DFT results

R-3c LaAlO3(10-14) on Fm-3m CsH(110) by r2SCAN+rVV10 → work of separation 0.96 J/m², shortest distance across 1.76 Å, interface dipole 2.98 eV
tetragonal NbRu(110) grown on orthorhombic InPO4(010) by r2SCAN+rVV10 (remark: this method failed a lab check: work of separation) → work of separation 2.26 J/m²
In(101) on top of TiO2-ended cubic perovskite-type BaTiO3(001) by r2SCAN+rVV10 (remark: this method failed a lab check: a work of adhesion's change between two substrates) → work of separation 0.87 J/m², work of adhesion (at most twice the metal's surface energy) 0.87 J/m²
tetragonal MoO2(001) grown on rhombohedral CdCN2(01-12) by r2SCAN+rVV10 (remark: this method failed a lab check: work of separation) → work of separation 1.08 J/m²
orthorhombic Ca2SiO4(100) grown on rhombohedral AlF3(11-20) by r2SCAN+rVV10 → work of separation 2.04 J/m², shortest distance across 1.83 Å, interface dipole -4.24 eV
TiAl(101) on Ti-ended PbTiO3(100) (tetragonal perovskite structure) by r2SCAN+rVV10 (remark: this method failed its lab check) → work of separation 2.01 J/m², work of adhesion (at most twice the metal's surface energy) 2.01 J/m², contact angle 91 degrees
Fm-3m HoAs(100) on Cmmm Ta5B6(111) by r2SCAN+rVV10 → work of separation 2.21 J/m², shortest distance across 2.46 Å, contact potential -0.40 eV
hexagonal MnAs(10-11) grown on tetragonal Bi2O2Se(101) by r2SCAN+rVV10 (remark: this method failed a lab check: work of separation) → work of separation 1.31 J/m²
P63/mmc Zr(10-10) on F-43m CdTe(110) by r2SCAN+rVV10 (remark: this method failed a lab check: work of separation) → work of separation 1.94 J/m²
cubic SmRh(100) grown on orthorhombic Bi2Al4O9(001) by r2SCAN+rVV10 (remark: this method failed a lab check: work of separation) → work of separation 3.76 J/m²
F-43m TaRuSb(110) on Fd-3m La2Zr2O7(110) by r2SCAN+rVV10 → work of separation 1.20 J/m², shortest distance across 1.92 Å, interface dipole 1.52 eV
trigonal BaMg2As2(0001) grown on orthorhombic La3TaO7(110) by r2SCAN+rVV10 → work of separation 1.48 J/m², shortest distance across 1.92 Å, interface dipole 2.34 eV
P63/mcm Nb5N6(0001) on P63/mmc WSe2(0001) by r2SCAN+rVV10 (remark: this method failed a lab check: work of separation) → work of separation 1.18 J/m²
tetragonal NbPd3(001) grown on monoclinic ZnAs2(100) by r2SCAN+rVV10 (remark: this method failed a lab check: work of separation) → work of separation 2.22 J/m²
cubic YPt2(110) grown on cubic Ar(110) by r2SCAN+rVV10 (remark: this method failed a lab check: work of separation) → work of separation 0.15 J/m²
tetragonal ZrS(001) grown on monoclinic V2O5(001) by r2SCAN+rVV10 (remark: this method failed a lab check: work of separation) → work of separation 1.49 J/m²